First-principles data

Calculations on a Zn atom (bonded to 5 O; 3.22 Å from the defect) at interstitial H (charge +1; as a hydroxyl; nearest metals Ga at 2.3 Å, Zn at 2.4 Å, Ga at 2.8 Å, In at 3.1 Å and Zn at 3.2 Å) in non-crystalline In–Ga–Zn oxide with [In]:[Ga]:[Zn] = 4:2:3 with DFT (r2SCAN) (remark: such values missed their lab check; a learned potential made the glass) yield a ⁶⁷Zn quadrupolar coupling constant C_Q of -17.0 MHz and an electric-field-gradient (EFG) asymmetry η of 0.44.
With HSE06 on r²SCAN geometries, we obtain for a Zn atom (bonded to 3 O; to 4 O without the defect; 2.38 Å from the defect) at interstitial H (charge -1; as a hydroxyl; nearest metals Zn at 2.4 Å, Ga at 2.4 Å, Zn at 2.5 Å, In at 2.7 Å and In at 2.8 Å) in glassy InGaZnO4 (remark: such values missed their lab check; a learned potential made the glass; metals trap two of the electrons, and in HSE06 such forms are almost never as stable as charge +1) a ⁶⁷Zn quadrupolar coupling constant C_Q of 48.7 MHz.
Calculations on a Zn atom (bonded to 4 O; 2.73 Å from the defect) at interstitial H (charge +1; as a hydroxyl; nearest metals Zn at 2.3 Å, Zn at 2.4 Å, Zn at 2.5 Å, Zn at 2.7 Å and Zn at 3.0 Å) in a-Ga-Zn-O (cation ratio Ga:Zn = 1:5) with HSE06 on r²SCAN geometries (remark: such values missed their lab check; a learned potential made the glass) yield a ⁶⁷Zn quadrupolar coupling constant C_Q of 18.2 MHz.
With DFT (r2SCAN), we obtain for a Zn atom (bonded to 4 O; 2.58 Å from the defect) at interstitial H (charge -1; as a hydroxyl; nearest metals Zn at 2.4 Å, Zn at 2.5 Å, Zn at 2.6 Å, In at 2.8 Å and Zn at 3.1 Å) in non-crystalline In–Ga–Zn oxide with [In]:[Ga]:[Zn] = 1:1:2 (remark: such values missed their lab check; a learned potential made the glass; it may ionize in a larger cell; metals trap two of the electrons, and in HSE06 such forms are almost never as stable as charge +1) a ⁶⁷Zn quadrupolar coupling constant C_Q of -27.3 MHz and an electric-field-gradient (EFG) asymmetry η of 0.13.
Calculations on a Zn atom (bonded to 4 O at 1.93 to 2.06 Å) in a-In-Zn-O (cation ratio In:Zn = 1:3) (quenched structure 3, no defects) with r²SCAN with semicore states (remark: such values missed their lab check; a learned potential made the glass) yield a ⁶⁷Zn quadrupolar coupling constant C_Q of -14.6 MHz.
With DFT (r2SCAN), we obtain for a Zn atom (bonded to 4 O; 2.98 Å from the defect) at an O vacancy (charge 0; the missing O was bonded to 1 In and 1 Ga; nearest metals Ga at 1.6 Å, In at 1.7 Å, Ga at 2.8 Å, Zn at 3.0 Å and Ga at 3.7 Å) in amorphous In-Ga-Zn oxide (In:Ga:Zn = 1:4:1) (remark: such values missed their lab check; a learned potential made the glass) a ⁶⁷Zn quadrupolar coupling constant C_Q of 14.4 MHz and an electric-field-gradient (EFG) asymmetry η of 0.82.
Calculations on a Zn atom (bonded to 4 O; 2.45 Å from the defect) at interstitial H (charge +1; as a hydroxyl; nearest metals Ga at 2.4 Å, Zn at 2.5 Å, Ga at 2.9 Å, In at 3.0 Å and In at 3.0 Å) in amorphous In-Ga-Zn oxide (In:Ga:Zn = 1:3:2) with LAK on r²SCAN geometries (remark: such values missed their lab check; a learned potential made the glass; the sign means little, as η is near 1) yield a ⁶⁷Zn quadrupolar coupling constant C_Q of -10.3 MHz.
With DFT (r2SCAN), we obtain for a Zn atom (bonded to 4 O; 3.27 Å from the defect) at interstitial H (charge -1; as H on metal; nearest metals Zn at 1.5 Å, Zn at 1.9 Å, Zn at 2.3 Å, In at 2.7 Å and Zn at 3.3 Å) in non-crystalline In–Ga–Zn oxide with [In]:[Ga]:[Zn] = 2:1:2 (remark: such values missed their lab check; a learned potential made the glass; usually not the lowest form at this charge; includes a lasting rearrangement of the glass) a ⁶⁷Zn quadrupolar coupling constant C_Q of 17.0 MHz and an electric-field-gradient (EFG) asymmetry η of 0.35.
With DFT (r2SCAN), we obtain for a Zn atom (bonded to 4 O at 1.87 to 2.05 Å) in a-Ga-Zn-O (cation ratio Ga:Zn = 1:2) (quenched structure 1, no defects) (remark: such values missed their lab check; a learned potential made the glass) a ⁶⁷Zn quadrupolar coupling constant C_Q of -22.7 MHz and an electric-field-gradient (EFG) asymmetry η of 0.23.
With DFT (r2SCAN), we obtain for a Zn atom (with a share of the trapped electrons; neighbours O at 1.89 and 1.97 Å; nearest metal Ga at 2.37 Å; 2.52 Å from the defect) at an O vacancy holding one H (charge -1; as H on metal; the missing O was bonded to 2 Ga and 1 Zn; nearest metals Ga at 1.8 Å, Zn at 2.0 Å, Ga at 2.4 Å, Zn at 2.5 Å and Zn at 3.1 Å) in non-crystalline In–Ga–Zn oxide with [In]:[Ga]:[Zn] = 1:3:6 (remark: such values missed their lab check; a learned potential made the glass; it may ionize in a larger cell; metals trap two of the electrons, and in HSE06 such forms are almost never as stable as charge +1) a ⁶⁷Zn quadrupolar coupling constant C_Q of 49.9 MHz and an electric-field-gradient (EFG) asymmetry η of 0.39.
Calculations on a Zn atom (neighbours O at 1.99, 2.06, 2.09 and 2.44 Å; H at 1.71 Å; nearest metal Zn at 2.85 Å; 1.71 Å from the defect) at interstitial H (charge -1; as H on metal; nearest metals Zn at 1.7 Å, In at 1.9 Å, In at 2.8 Å, Zn at 3.0 Å and Zn at 3.2 Å) in non-crystalline In–Ga–Zn oxide with [In]:[Ga]:[Zn] = 3:1:2 with HSE06 on r²SCAN geometries (remark: such values missed their lab check; a learned potential made the glass; usually not the lowest form at this charge; includes a lasting rearrangement of the glass) yield a ⁶⁷Zn quadrupolar coupling constant C_Q of -13.6 MHz and an electric-field-gradient (EFG) asymmetry η of 0.14.
With DFT (r2SCAN), we obtain for a Zn atom (bonded to 4 O; 3.08 Å from the defect) at an O vacancy (charge 0; the missing O was bonded to 2 In, 1 Ga and 1 Zn; nearest metals Ga at 1.7 Å, In at 2.0 Å, In at 2.2 Å, Zn at 2.2 Å and Zn at 3.1 Å) in non-crystalline In–Ga–Zn oxide with [In]:[Ga]:[Zn] = 2:1:1 (remark: such values missed their lab check; a learned potential made the glass; it may ionize in a larger cell) a ⁶⁷Zn quadrupolar coupling constant C_Q of 23.0 MHz and an electric-field-gradient (EFG) asymmetry η of 0.76.